formula	space group	method	wavenumber of the lowest-lying optical phonon at the Brillouin zone centre (negative if imaginary) [cm^-1]
Al3AsP2	No. 31	GFN1-xTB (tight binding)	59.90